Computed values

Formula & Symmetry & Theory & Result \\
\hline
hexagonal SrPbBi & P6_3/mmc & r2SCAN meta-GGA & middle principal plasma frequency normalised by the highest 0.55 \\
Sr5Au4 & P21/c & r2SCAN meta-GGA & middle principal plasma frequency normalised by the highest 0.90 \\
hexagonal CaIrB & P-6m2 & r2SCAN meta-GGA & middle principal plasma frequency normalised by the highest 1; a* minus b* in the CIE L*a*b* colour space 10 \\
cubic Li5Mg7Au4 & P-43m & r2SCAN meta-GGA & middle principal plasma frequency normalised by the highest 1 \\
trigonal SrZr2N3 & P-3m1 & r2SCAN+rVV10 & middle principal plasma frequency normalised by the highest 1 \\
monoclinic Y6B7F6 & C2/m & r2SCAN+rVV10 & middle principal plasma frequency normalised by the highest 0.52 \\
cubic Zr4CN3 & Pm-3m & r2SCAN meta-GGA & middle principal plasma frequency normalised by the highest 1 \\
tetragonal KSrBi2O6 & I-42m & r2SCAN meta-GGA & middle principal plasma frequency normalised by the highest 0.88; imaginary part of the interband dielectric function averaged over 800–2500 nm 0.0; ⟨σ_abs⟩/V over the 700–1350 nm band for a small sphere in H₂O 28.0 μm² per μm³; ⟨σ_abs⟩/V over the 400–700 nm band for a small sphere in H₂O 10.4 μm² per μm³ \\
cubic LiRuAl2 & Fm-3m & r2SCAN meta-GGA & middle principal plasma frequency normalised by the highest 1; imaginary part of the interband dielectric function averaged over 800–2500 nm 29.1; ⟨σ_abs⟩/V over the 700–1350 nm band for a small sphere in H₂O 5.1 μm² per μm³; ⟨σ_abs⟩/V over the 400–700 nm band for a small sphere in H₂O 18.8 μm² per μm³ \\
orthorhombic RbHg2 & Imma & r2SCAN meta-GGA & middle principal plasma frequency normalised by the highest 0.98 \\
Y8B9F8 & Amm2 & r2SCAN+rVV10 & middle principal plasma frequency normalised by the highest 0.55 \\